Computed values

A (1 0 1)-oriented surface of Y2CoAl4Ge2 (I4/mmm, #139) (8.0 Å thick layer) was studied in DFT-r2SCAN, where its average nearest-neighbor distance ⟨dNN⟩ equals 2.576 Å, its slab thickness d between the centres of the outermost atoms equals 7.177 Å and its shortest interatomic contact equals 2.339 Å. A (1 0 0)-oriented surface of ErCu2Si2 (I4/mmm, #139) (7.8 Å thick layer) was studied in DFT-PBEsol, where its average nearest-neighbor distance ⟨dNN⟩ equals 2.450 Å, its slab thickness d between the centres of the outermost atoms equals 6.157 Å and its shortest interatomic contact equals 2.306 Å. Within DFT-r2SCAN, a (11-20)-oriented surface of Mg3Ni2In2 (R-3m, #166) (11.2 Å thick layer) is found to have an average nearest-neighbor distance ⟨dNN⟩ of 2.632 Å, a slab thickness d between the centres of the outermost atoms of 9.441 Å and a shortest interatomic contact of 2.489 Å. Within DFT-r2SCAN, a (1 1 0)-oriented surface of Zr4ZnIn (C2/m, #12) (14.5 Å thick layer) is found to have an average nearest-neighbor distance ⟨dNN⟩ of 2.895 Å, a slab thickness d between the centres of the outermost atoms of 12.27 Å and a shortest interatomic contact of 2.822 Å. A (1 1 0)-oriented surface of ZrTi2V2N5 (I4/mmm, #139) (6.4 Å thick layer) was studied in DFT-r2SCAN, where its average nearest-neighbor distance ⟨dNN⟩ equals 2.039 Å, its slab thickness d between the centres of the outermost atoms equals 4.561 Å and its shortest interatomic contact equals 1.948 Å. A (1 0 0)-oriented surface of Al3PAs2 (C2, #5) (11.9 Å thick layer) was studied in DFT-HSE06, where its average nearest-neighbor distance ⟨dNN⟩ equals 2.383 Å, its slab thickness d between the centres of the outermost atoms equals 10.44 Å and its shortest interatomic contact equals 2.325 Å. An isolated sheet of Bi2O2ClBr (P4mm, #99) (1L nanosheet) was studied in r2SCAN+D3(BJ), where its average nearest-neighbor distance ⟨dNN⟩ equals 2.585 Å, its thickness t measured between outermost atomic centres equals 5.521 Å and its lattice parameter a equals 3.878 Å. Within DFT-r2SCAN, a (1 0 0)-oriented surface of Hf4RuRh3 (I4/mmm, #139) (6.8 Å thick layer) is found to have an average nearest-neighbor distance ⟨dNN⟩ of 2.736 Å, a slab thickness d between the centres of the outermost atoms of 4.660 Å and a shortest interatomic contact of 2.664 Å. A (11-20)-oriented surface of MgSc2Se (R-3m, #166) (3.6 Å thick layer) was studied in DFT-r2SCAN, where its average nearest-neighbor distance ⟨dNN⟩ equals 2.764 Å, its slab thickness d between the centres of the outermost atoms equals 3.030 Å and its shortest interatomic contact equals 2.645 Å. An isolated sheet of La2SeSTe4 (Amm2, #38) (2L) was studied in r2SCAN+D3(BJ), where its average nearest-neighbor distance ⟨dNN⟩ equals 2.995 Å, its thickness t measured between outermost atomic centres equals 21.68 Å and its average layer spacing d_avg equals 12.71 Å. Within DFT-r2SCAN, the (101) surface of WCo5Al4 (P4/mmm) (10.9 Å film) is found to have an average nearest-neighbor distance ⟨dNN⟩ of 2.405 Å, a slab thickness d between the centres of the outermost atoms of 10.46 Å and a shortest interatomic contact of 2.335 Å. The (100) surface of Ca3N2 (C2/m) (4.9 Å film) was studied in DFT-HSE06, where its average nearest-neighbor distance ⟨dNN⟩ equals 2.340 Å, its slab thickness d between the centres of the outermost atoms equals 3.901 Å and its shortest interatomic contact equals 2.286 Å. A (1 0 1)-oriented surface of PtAu4 (I4/m, #87) (6.9 Å thick layer) was studied in DFT-r2SCAN, where its average nearest-neighbor distance ⟨dNN⟩ equals 2.764 Å, its slab thickness d between the centres of the outermost atoms equals 5.850 Å and its shortest interatomic contact equals 2.738 Å. Within DFT-r2SCAN, the (100) surface of CaRuBN (P4/nmm) (5.4 Å film) is found to have an average nearest-neighbor distance ⟨dNN⟩ of 1.839 Å, a slab thickness d between the centres of the outermost atoms of 3.499 Å and a shortest interatomic contact of 1.327 Å. A (0 1 0)-oriented surface of Ti6O (Cmmm, #65) (4.1 Å thick layer) was studied in DFT-r2SCAN, where its average nearest-neighbor distance ⟨dNN⟩ equals 2.141 Å, its slab thickness d between the centres of the outermost atoms equals 2.634 Å and its shortest interatomic contact equals 1.975 Å. A (1 1 0)-oriented surface of YMoN3 (P2_1/m, #11) (8.9 Å thick layer) was studied in DFT-HSE06, where its average nearest-neighbor distance ⟨dNN⟩ equals 1.915 Å, its slab thickness d between the centres of the outermost atoms equals 7.655 Å and its shortest interatomic contact equals 1.718 Å. Within DFT-PBEsol, a (001)-oriented film of Ta5Mo2 (roughly 14 Å in thickness, a {310} face of the cubic parent, outermost tantalum substituted with niobium) is found to have an average nearest-neighbor distance ⟨dNN⟩ of 2.689 Å, a thickness t measured between outermost atomic centres of 12.98 Å and a substituent–host nearest-neighbor distance in the film of 2.561 Å. A (11-20)-oriented surface of MgYRh4Sb2 (R-3m, #166) (6.7 Å thick layer) was studied in DFT-r2SCAN, where its average nearest-neighbor distance ⟨dNN⟩ equals 2.654 Å, its slab thickness d between the centres of the outermost atoms equals 4.786 Å and its shortest interatomic contact equals 2.565 Å. A (1 0 1)-oriented surface of TiNb2B2 (P4/mbm, #127) (11.5 Å thick layer) was studied in DFT-r2SCAN, where its average nearest-neighbor distance ⟨dNN⟩ equals 2.164 Å, its slab thickness d between the centres of the outermost atoms equals 10.78 Å and its shortest interatomic contact equals 1.769 Å. Within DFT-r2SCAN, a (0 1 0)-oriented surface of Ag2AsSe3 (Imm2, #44) (12.0 Å thick layer) is found to have an average nearest-neighbor distance ⟨dNN⟩ of 2.467 Å, a slab thickness d between the centres of the outermost atoms of 9.985 Å and a shortest interatomic contact of 2.336 Å. Within DFT-PBEsol, the (100) surface of EuRh2Ge2 (I4/mmm) (4.1 Å film) is found to have an average nearest-neighbor distance ⟨dNN⟩ of 2.512 Å, a slab thickness d between the centres of the outermost atoms of 2.480 Å and a shortest interatomic contact of 2.389 Å. Within DFT-r2SCAN, a (0 0 1)-oriented surface of ScNiAl2 (Cmcm, #63) (6.6 Å thick layer) is found to have an average nearest-neighbor distance ⟨dNN⟩ of 2.452 Å, a slab thickness d between the centres of the outermost atoms of 5.803 Å and a shortest interatomic contact of 2.370 Å. Within DFT-HSE06, a (1 0 0)-oriented surface of Sr2CuCrO3S (P4/nmm, #129) (7.7 Å thick layer) is found to have an average nearest-neighbor distance ⟨dNN⟩ of 2.129 Å, a slab thickness d between the centres of the outermost atoms of 6.352 Å and a shortest interatomic contact of 1.814 Å. A (0 0 1)-oriented surface of HoAgTe2 (P-42_1m, #113) (9.3 Å thick layer) was studied in DFT-PBEsol, where its average nearest-neighbor distance ⟨dNN⟩ equals 2.888 Å, its slab thickness d between the centres of the outermost atoms equals 7.466 Å and its shortest interatomic contact equals 2.855 Å. Within DFT-r2SCAN, a (0001)-oriented surface of Co3PtNi3 (P6_3/m, #176) (4.1 Å thick layer) is found to have an average nearest-neighbor distance ⟨dNN⟩ of 2.433 Å, a slab thickness d between the centres of the outermost atoms of 2.404 Å and a shortest interatomic contact of 2.404 Å. Within DFT-r2SCAN, a (1 1 0)-oriented surface of AgCu5 (P4/mmm, #123) (5.6 Å thick layer) is found to have an average nearest-neighbor distance ⟨dNN⟩ of 2.482 Å, a slab thickness d between the centres of the outermost atoms of 4.142 Å and a shortest interatomic contact of 2.418 Å. A (1 0 0)-oriented surface of BaBi5 (Immm, #71) (5.1 Å thick layer) was studied in DFT-r2SCAN, where its average nearest-neighbor distance ⟨dNN⟩ equals 3.139 Å, its slab thickness d between the centres of the outermost atoms equals 2.832 Å and its shortest interatomic contact equals 2.965 Å. A (1 1 0)-oriented surface of Sr2CaBN3 (P4/mmm, #123) (5.2 Å thick layer) was studied in DFT-HSE06, where its average nearest-neighbor distance ⟨dNN⟩ equals 1.910 Å, its slab thickness d between the centres of the outermost atoms equals 2.739 Å and its shortest interatomic contact equals 1.353 Å. Within DFT-r2SCAN, a (0 1 0)-oriented surface of Pt2B (Fddd, #70) (10.7 Å thick layer) is found to have an average nearest-neighbor distance ⟨dNN⟩ of 2.140 Å, a slab thickness d between the centres of the outermost atoms of 9.025 Å and a shortest interatomic contact of 2.080 Å. A (11-20)-oriented surface of Pd2InGa (P6_3/mmc, #194) (8.3 Å thick layer) was studied in DFT-r2SCAN, where its average nearest-neighbor distance ⟨dNN⟩ equals 2.563 Å, its slab thickness d between the centres of the outermost atoms equals 6.344 Å and its shortest interatomic contact equals 2.486 Å. The (010) surface of ScNiGe (Pnma) (6.1 Å film) was studied in DFT-r2SCAN, where its average nearest-neighbor distance ⟨dNN⟩ equals 2.494 Å, its slab thickness d between the centres of the outermost atoms equals 4.374 Å and its shortest interatomic contact equals 2.385 Å. Within DFT-PBEsol, a (1 1 0)-oriented surface of LiTiFePt (F-43m, #216) (4.2 Å thick layer) (remark: doubtful) is found to have an average nearest-neighbor distance ⟨dNN⟩ of 2.471 Å, a slab thickness d between the centres of the outermost atoms of 3.477 Å and a shortest interatomic contact of 2.332 Å.